Computed values

A V_O⁰ center in trigonal Ba₆PtTi₅O₁₈ in No. 156 was studied in r2SCAN, where its change of the net moment by a vacancy equals 0.00 μB.

A neutral Zn vacancy in Zn5Se4S in I-4 was studied in r2SCAN+rVV10, where its change of the net moment by a vacancy equals 0.86 μB.

Within r2SCAN, a V_N⁰ center in hexagonal ZrNb₃N₄ in No. 187 is found to have a change of the net moment by a vacancy of 0.00 μB.

Within r2SCAN+rVV10, a neutral Ag vacancy in Ag2SiTe3 in Cmc21 is found to have a change of the net moment by a vacancy of 0.00 μB.

Within r2SCAN, a V_Ga⁰ center in cubic Pt₇Ga in No. 225 is found to have a change of the net moment by a vacancy of 0.00 μB.

A V_O⁰ center in monoclinic InWO₄ in No. 13 was studied in r2SCAN, where its change of the net moment by a vacancy equals 0.00 μB.

Within r2SCAN, a V_Ga⁰ center in orthorhombic AuGa in No. 62 is found to have a change of the net moment by a vacancy of 0.00 μB.

A V_N⁰ center in orthorhombic NaGe₂N₃ in No. 36 was studied in r2SCAN, where its change of the net moment by a vacancy equals 1 μB.

A V_Al⁰ center in orthorhombic Ca₃AlSb₃ in No. 62 was studied in r2SCAN+rVV10 (remark: unsure), where its change of the net moment by a vacancy equals 0.00 μB.

Within r2SCAN, a neutral C vacancy in Ti3VC4 in Cmmm is found to have a change of the net moment by a vacancy of 0.00 μB.

Within r2SCAN+rVV10, a V_Cd⁰ center in cubic ordered Mg₀.₂₅Cd₀.₇₅S in No. 215 is found to have a change of the net moment by a vacancy of 0.00 μB.

Within r2SCAN, a V_Cu⁰ center in tetragonal Cu₃GaSe₄ in No. 121 is found to have a change of the net moment by a vacancy of 0.00 μB.

A Vac_O⁰ center in triclinic Li₃Nb₄VO₁₂ in No. 1 was studied in r2SCAN, where its change of the net moment by a vacancy equals -0.07 μB.

Within r2SCAN+rVV10, a V_Cd⁰ center in tetragonal Mg₂HgCdS₄ in No. 121 is found to have a change of the net moment by a vacancy of 0.00 μB.

A V_Se⁰ center in trigonal AlGeSe₃ in No. 162 was studied in r2SCAN+rVV10, where its change of the net moment by a vacancy equals 0.00 μB.

A V_O⁰ center in orthorhombic TiSnO₄ in No. 65 was studied in r2SCAN, where its change of the net moment by a vacancy equals 0.00 μB.

A V_Ca⁰ center in cubic Ca₄Rh₇Sb₆ in No. 229 was studied in r2SCAN, where its change of the net moment by a vacancy equals 0.00 μB.

A V_O⁰ center in orthorhombic CoTeO₃ in No. 62 was studied in r2SCAN, where its change of the net moment by a vacancy equals 0.00 μB.

A neutral Nb vacancy in BiNbO4 in Cmc21 was studied in r2SCAN, where its change of the net moment by a vacancy equals 1 μB.

A V_La⁰ center in monoclinic CaLa₈Ir₄ in No. 12 was studied in r2SCAN, where its change of the net moment by a vacancy equals 0.17 μB.

Within r2SCAN+rVV10, a V_Bi⁰ center in rhombohedral Bi₂Te₃ in No. 166 (remark: unsure) is found to have a change of the net moment by a vacancy of 0.00 μB.

A neutral Bi vacancy in BiGaO4 in Cmmm was studied in r2SCAN, where its change of the net moment by a vacancy equals 5.06 μB.

A V_Hf⁰ center in orthorhombic HfAsSe in No. 71 was studied in r2SCAN+rVV10, where its change of the net moment by a vacancy equals 0.00 μB.

Within r2SCAN, a V_N⁰ center in monoclinic Ca₂FeN₂ in No. 12 is found to have a change of the net moment by a vacancy of 1 μB.

Within r2SCAN+rVV10, a neutral Cd vacancy in CdIn3AsTe4 in P1 is found to have a change of the net moment by a vacancy of 1.28 μB.

Within r2SCAN, a V_Zn⁰ center in tetragonal CaIr₄Zn₈ in No. 139 is found to have a change of the net moment by a vacancy of 0.00 μB.

Within r2SCAN, a V_O⁰ center in wurtzite BeO is found to have a change of the net moment by a vacancy of 0.00 μB.

Within r2SCAN, a V_Sb⁰ center in hexagonal NdPdSb in No. 194 (remark: 4f moments left out) is found to have a change of the net moment by a vacancy of 0.00 μB.

Within r2SCAN, a neutral S vacancy in Sc5GeS5 in C2/m is found to have a change of the net moment by a vacancy of 0.00 μB.

A neutral Sr vacancy in SrPd2Ga2 in P4/nmm was studied in r2SCAN, where its change of the net moment by a vacancy equals 0.00 μB.

Within r2SCAN+rVV10, a V_Ag⁰ center in orthorhombic Ag₂SnTeS₂ in No. 44 is found to have a change of the net moment by a vacancy of 0.00 μB.

Within r2SCAN, a Vac_O⁰ center in triclinic Zn₂V₂O₇ in No. 2 is found to have a change of the net moment by a vacancy of 2 μB.